formula  symmetry  case  method  remark  result  measured
Ag2SnSe3  Fdd2, no. 43  -  N12-SX  -  computed band gap 0.2 eV  Ag2SnSe3 (phase not stated): band gap 0.81 eV (293 K, photoelectric gap, photoconductivity)
Co3Ni2Ag3  Cmmm, no. 65  -  PET-OMat-S (machine-learned potential)  -  average volume per atom 13 Å3/atom  -
AuCu4Zn4  I4/mmm  -  HSE  -  DOS near E_F (about ±0.4 eV) 0.222 states/eV per atom  -
Sr2PbO4-type Cd2SnO4  -  (010) facet, film thickness 9.9 Å  r²SCAN  -  VBM depth below vacuum 6.1 eV  -
Rb2MgCdF6  Fm-3m  (110) surface, 9.0 Å film  HSE  -  computed minimum direct band gap 4.909 eV  -
CuAl2Se4  I-42m, no. 121  S_Se defect, substituted fraction x = 1/20  r²SCAN  -  DOS near E_F (about ±0.4 eV) 0.511 states/eV per atom  -
Ta2NiS4  P-3m1, no. 164  isolated sheet, 2L  rVV10  -  workfunction 5.8 eV  -
Ba2ZrSnO6  Fm-3m, no. 225  Bi_Sn defect, substituted fraction x = 1/4  HSE  -  computed electronic gap between occupied and empty levels 0.000 eV  -
Ba2PdO3  Immm, no. 71  (001) facet, film thickness 19.8 Å  LDA  -  DOS near E_F (about ±0.2 eV) 0.169 states/eV per atom  -
AgCu3Al2  P3m1, no. 156  V_Ag^0 defect, relative to the pure elements, supercell of 54 atoms  LDA  doubtful: it includes the strain energy of another functional's geometry  E_f 1.1 eV  -
NpSbSe  P4/nmm  Br substituting for Se, 1 in 8  GGA-PBEsol  -  a 4.118 Å; c lattice constant 8.467 Å; average distance from the dopant site to its 5 nearest neighbors 3.009 Å; atomic volume change ΔΩ/Ω_0 0.979 %  -
Fe2CoB2  P4/mbm, no. 127  -  r²SCAN  doubtful  B_0 241 GPa  -
BaPbOsO6  P312, no. 149  Pb_i^0 defect, calculated in a cell of 27 atoms  mBEEF  doubtful  computed widest gap in the density of states around E_F 0.522 eV  -
SrBiO3  R3  N substituting for O (site 1 of 2), 4.17% N  optPBE-vdW  -  net spin magnetization integrated over the cell 0.999 μ_B; highest spin magnetic moment among all atomic sites 0.271 μ_B  -
Cs2PoI6  Fm-3m, no. 225  (111) facet, film thickness 13.5 Å  BLYP+D3(BJ)  -  electron affinity (EA) 4.0 eV  -
enargite-type Cu3SbS4  -  Zn_Cu defect (site 1 of 2), substituted fraction x = 1/12  optPBE-vdW  doubtful: it includes the strain energy of another functional's geometry  substitution energy -0.7 eV  -
Sr2MgAu3Al4  P-4m2  neutral Au vacancy (4-fold site), 30-atom cell, from the pure elements  r²SCAN  -  E_f 2.5 eV  -
LaZn2GaAl  -  (100) slab, ~10 Å thick ({100} of the parent tetragonal lattice), outermost Al replaced by In  r²SCAN  doubtful  DOS near E_F (about ±0.2 eV) 0.523 states/eV per atom  -
LaPu2B6C3  R-3m, no. 166  -  GGA-PBEsol  not the ground state  net magnetic moment μ 0.8 μB/atom  -
Ga2AsSb  P1, no. 1  Sn_Ga defect (site 4 of 4), substituted fraction x = 1/16  LDA  doubtful: it includes the strain energy of another functional's geometry  substitution energy 1.0 eV  -
In3Ge  I4/mmm, no. 139  -  r2SCAN-L  -  average volume per atom 25 Å3/atom  -
Mg2GeSi2O8  C2/m, no. 12  V_Mg^0 defect, calculated in a cell of 26 atoms  PBEsol+SOC  -  net spin magnetization integrated over the cell 2 μ_B; highest spin magnetic moment among all atomic sites 0.674 μ_B; magnitude of the largest atomic orbital magnetic moment 0.008 μ_B  -
Ba2NiP  R3m, no. 160  (11-20) facet, film thickness 6.1 Å  mBEEF  doubtful: it includes the strain energy of another functional's geometry  surface energy γ 0.4 J/m2  -
ZrNiCuAl  P-3m1  Hg substituting for Al (next to 6 Ni), 1 in 8  HSE03  -  DOS near E_F (about ±0.4 eV) 0.479 states/eV per atom  -
CoPdGe4  R-3m, no. 166  Ir_Co defect, substituted fraction x = 1/4  LDA  doubtful: it includes the strain energy of another functional's geometry  substitution energy -0.1 eV  -
Sr2Mg5Si3  Cmm2, no. 35  Ba_Sr defect (12-fold site), substituted fraction x = 1/6  r2SCAN+SOC  -  DOS near E_F (about ±0.4 eV) 0.250 states/eV per atom  -
WB4  P63/mmc  (10-10) surface, 7.6 Å film  HSE  -  computed band gap 0.0 eV  -
LiSnBr3  Cmc21, no. 36  isolated sheet, layer count 1  vdW-DF2  -  average electron effective mass 0.57 mₑ  -
Ru2RhCoAl4  R3m  (11-20) surface, 6.2 Å film  GGA-PBEsol  -  nearest-neighbor distance averaged over all atoms 2.503 Å; separation of the film's two opposite outermost atomic planes 4.204 Å; shortest interatomic distance d_min 2.441 Å  -
Ta2W4Mo  Cm, no. 8  -  HSE  doubtful: it includes the strain energy of another functional's geometry  E_f -0.1 eV/atom  -
Pb2SeTe  Pm  Sb substituting for Te (site 3 of 3), 1 in 6  LDA  -  substitution energy 1.0 eV  -
SrLaRu2Si2  P4mm, no. 99  V_Si^0 defect (site 2 of 2), calculated in a cell of 24 atoms  r2SCAN+SOC  -  DOS near E_F (about ±0.4 eV) 0.563 states/eV per atom  -